MACE-MPA-0 (machine-learned potential) run on C6MoSi5 in P3m1, no. 156 finished: bulk modulus = 201 GPa
PBEsol run on NbTaC2 in P4mm finished: bulk modulus = 332 GPa
PBEsol run on B4HfV in Pmma, no. 51, 2 + 2 superlattice finished: bulk modulus = 271 GPa
PET-OMat-S (machine-learned potential) run on AgIn4Ni in P4/mmm, no. 123 finished: bulk modulus = 53 GPa
SevenNet-0 (machine-learned potential) run on AsBaSb in P2_1/m, no. 11 finished: bulk modulus = 30 GPa
PBEsol run on Al5As5Bi2Ga2 in R3m, no. 160 finished: bulk modulus = 60 GPa
PET-OMat-S (machine-learned potential) run on ordered Hg0.5Zn0.5Se in Pmc2_1, no. 26 finished: bulk modulus = 48 GPa
PET-OMat-S (machine-learned potential) run on P2PdPtY2 in P-6m2, no. 187 finished: bulk modulus = 119 GPa
PBEsol run on Ag2CuSbSe4 in I-42m finished: bulk modulus = 60 GPa
rev-vdW-DF2 run on As2CaS4 in R-3m, no. 166 finished: bulk modulus = 42 GPa
PET-OMat-S (machine-learned potential) run on GeHfPZr in R3m, no. 160 finished: bulk modulus = 118 GPa
PBEsol run on ordered In0.5Al0.5YN2 in I-4, no. 82 finished: bulk modulus = 137 GPa
PET-OMAD-S (machine-learned potential) run on SrCa2Mg6N6 in P-31m finished: bulk modulus = 106 GPa
PET-MAD-S 1.6 (machine-learned potential) run on AsBaLi2P in I4mm, no. 107 finished: bulk modulus = 43 GPa
HSE06 run on AgIrTi2 in P4/mmm, no. 123 finished: bulk modulus = 187 GPa
PBEsol run on MgCd2HgSe4 in P3m1 finished: bulk modulus = 50 GPa
PBEsol run on NbPtZn in Cmcm, no. 63 finished: bulk modulus = 199 GPa
PET-OMAD-S+D3(BJ) (machine-learned potential) run on ordered Sn0.25Si0.75STe in P1, no. 1 finished: bulk modulus = 20 GPa
SevenNet-0 (machine-learned potential) run on Fe2Mg2Y in I4/mmm, no. 139 finished: bulk modulus = 50 GPa
r2SCAN run on NiPtSi4 in R-3m, no. 166 finished: bulk modulus = 162 GPa
PET-OMat-S+D3(BJ) (machine-learned potential) run on GePbS6Se2Zr2 in Cm, no. 8 finished: bulk modulus = 28 GPa
MACE-MPA-0 (machine-learned potential) run on CdKNaO2 in C2/m, no. 12 finished: bulk modulus = 36 GPa
PBEsol run on GeMgS2 in R-3m, no. 166 finished: bulk modulus = 76 GPa
PBEsol run on HgBeC4N4S4 in I-4 finished: bulk modulus = 7 GPa
SevenNet-0 (machine-learned potential) run on GeHfN4Pb2 in Cm, no. 8 finished: bulk modulus = 65 GPa
BLYP run on BaPtZn in P-6m2, no. 187 finished: bulk modulus = 53 GPa
PBEsol run on BaN2Ta in R-3m, no. 166 finished: bulk modulus = 181 GPa
PBEsol run on ORb6Te2 in Fm-3m, no. 225 finished: bulk modulus = 13 GPa
HSE06 run on CaMgPt2Al in I-4m2 finished: bulk modulus = 94 GPa
PET-OMat-S+D3(BJ) (machine-learned potential) run on LiPtSnY in F-43m, no. 216 finished: bulk modulus = 105 GPa
PBEsol run on BFe2In2La in P4/mmm, no. 123 finished: bulk modulus = 125 GPa
PBEsol run on TiRhSn in P63/mmc finished: bulk modulus = 169 GPa